Calculated properties

## near-interfacial Ag_i defect in an a-HfO2/a-InGaZn4O7 stack, 3.7 Å into amorphous InGaZn4O7 from interface 2, bonded to 4 O at charge +5 and to 3 O + 3 Zn at charge +1
HISS results
remark: one site in one model; includes a wider rearrangement of the stack; involves a charge at which the stack's own anions bond to each other; the defect moves or rebonds away from this site; not converged with the cell's size; its depth differs with its charge
effective correlation energy U_eff at charge state +4: -0.15 eV

## subsurface interstitial O in stepped Ir(211), O areal density 1.4 nm⁻², energetically preferred site in the top 2.15 Å of the solid
rev-vdW-DF2 results
lowest of the three vibrational frequencies of O (host atoms fixed): 532 cm-1
ν_mid(O) (middle of 3 modes, fixed host): 545 cm-1
O local vibrational mode (LVM) frequency, highest of three, host frozen: 558 cm-1

## near-interface O vacancy with incorporated H in the HfO2/Si(001) stack, d = 2.7 Å from interface 1 (upper Si(001)/a-HfO2 interface) into amorphous HfO2
r²SCAN results
remark: one site in one model; a nearby site is lower; a lower state of another sort isn't counted; a lower structure may be missing; not checked against measurements
BE relative to gas-phase atomic H (E_F = (E_C + E_V)/2 of Si, positive = favorable binding): 2.75 eV
binding energy E_b with respect to a free H atom (E_F at the Si CBM, E_b > 0 if bound): 3.13 eV

## InGaZnO4 (R3m) containing 3.1×10²¹ cm⁻³ of Sb_Zn defects (25% of Zn sites), crystal with Ga and Zn on separate layers, periodic array of neutral dopants, at the pristine r2SCAN lattice, dopant site point group 1, spin-orbit coupling not included
r²SCAN results
remark: the same calculation in HSE06 missed its lab check; the host is distorted throughout the cell; another form is close in energy, and other methods may prefer it
optical band gap widening of the undoped host with the same number of electrons in the rigid-band model: 1.984 eV
rigid-band conductivity effective mass of the pure host at the same free-electron density: 0.659 m₀
unscreened plasma frequency ħω_p (rigid-band model of the undoped host, same electron density): 2.53 eV

## corundum-type gallia, silicon at an interstitial site (Si_i), direction-averaged, q = +4, n_def = 1e20 cm⁻³, carrier-phonon scattering not included
PBEsol (partly with r2SCAN force constants) + T-matrix and Boltzmann transport results
remark: the same calculation in r2SCAN missed its lab check on dopants that give free carriers; the defect's scattering is probably a little low
κ_L at 200 K: 16.0 W/m-K
κ_L at 400 K: 8.54 W/m-K
κ_L at 600 K: 6.03 W/m-K

## amorphous 2:1:3 indium-gallium-zinc oxide, O atom (bonded to 1 In, 1 Ga and 2 Zn at 1.90 to 2.18 Å), defect-free quenched configuration #5
LAK on r2SCAN geometries results
remark: such values missed their lab check; a learned potential made the glass; the sign means little, as η is near 1
¹⁷O quadrupole coupling C_Q (eQV_zz/h): 1.56 MHz

## dimolybdenum nitride (I41/amd), interstitial vanadium diffusion
r²SCAN results
QTAIM (Bader) net atomic charge of V at the saddle point: 0.73 e
V magnetic moment at the saddle point: 0 μ_B
defect relaxation volume in the saddle-point configuration: 16.2 Å3
minimum V-N distance at the transition state: 1.98 Å
minimum V-Mo distance at the transition state: 2.14 Å

## hydroxylated α-cristobalite SiO2(101) (single silanols, 4.9 OH/nm²), N atom (in CH5GaN; bonded to 2 H and Ga; accepting an H bond from O) of the adsorbed product of the step O-GaMe2* + NH3 → O-GaMe(NH2)* + CH4 (earlier: GaMe3 binds at O-H and loses Me as CH4), adsorbate coverage of 0.61 per nm²
PBEsol ΔSCF on r2SCAN+rVV10 geometries results
remark: not checked against measurements; the product may have lower forms
XPS chemical shift of N 1s vs. N bonded to 3 H in NH3(g): -1.01 eV

## interstitial H near the interface of amorphous Y2O3 on amorphous SiO2, 5.6 Å into the amorphous Y2O3 from interface 2, bonded to 1 O + 1 Y at charge +1, bonded to 4 Y at charge -2
HSE results
remark: one site in one model; the H stays a proton, with its electrons on the stack's own atoms
net spin moment of the cell at charge 0: 1 μ_B
nearest-neighbour distance of the H atom (H–O), q = 0: 0.989 Å
q_IAO(H), charge state 0: 0.28 e
maximum Hirshfeld spin moment on a single atom (Y), charge state 0: 0.21 μ_B

## zircon-type ZrSiO4, lanthanum on the zirconium site paired with phosphorus on the silicon site (LaZr–PSi), defect charge 0, point group C2v
HSE06 at r2SCAN's lattice results
mean P–O distance (defect P to 4 O neighbours): 1.533 Å

## PF2_ads → PF_ads + F_ads on aluminum-terminated NiAl(100)
rev-vdW-DF2 results
remark: further bonds break past the saddle
F-P bond length in the transition state (breaking bond): 2.22 Å
transition-state imaginary-mode wavenumber with immobile slab atoms, sign dropped: 199 cm-1
Bader charge on the adsorbate in the transition state (net): -2.32 e
ΔZPE‡ (forward): -0.02 eV

## HfSiO4 (I41/amd), N on O's site next to P on Si's site, charge 0, Cs symmetry
RPBE at r2SCAN's lattice results
bond length r(N–P) in the defect centre: 1.559 Å

## intermediate in the insertion reaction HfF4 + SiF2 → Hf(SiF3)F3 in the gas phase, singlet state, old and new bonds both present
PW6B95-D3(BJ)//ωB97X-D3(BJ) results
remark: not checked against measurements
H(298 K) − ΣH(free reactants, 298 K): -88.6 kJ mol⁻¹

## Nb(OH)Cl4···H2O precursor complex on the gas-phase protolysis pathway to Nb(OH)2Cl3 + HCl, singlet spin state
r2SCAN-D4//ωB97X-D3(BJ) results
remark: not checked against measurements
H(298 K) − ΣH(free reactants, 298 K): -65.8 kJ mol⁻¹

## clean monoclinic ZrO2(-111) slab, N atom (bonded to 2 C and Zr, and to Zr of the surface; one of 2 alike) of intact adsorbed Zr(NMe2)4, adsorbate coverage of 0.75 per nm²
PBEsol ΔSCF on r2SCAN+rVV10 geometries results
remark: its lab check passed, but had no case like this; at best metastable, as a reacted form is lower
binding energy E_b of the nitrogen 1s level with respect to the vacuum level of the surface without adsorbates (calibrated to one measured line): 402.80 eV

## elemental silicon, substitutional antimony paired with substitutional zinc (SbSi–ZnSi), overall spin moment 1 μB when the defect charge is 0, 0 μB when it is -1
HISS results
remark: such barriers missed their lab check, and real ones can be far lower
non-radiative electron-capture barrier by Marcus theory, starting from charge state 0: 0.89 eV
Marcus barrier height for hole trapping at the defect with charge -1: 0.10 eV